DFT results

rev-vdW-DF2 gives Sn3SSe5 in P3m1 a hole effective mass (harmonic mean over directions) of 0.704 m0.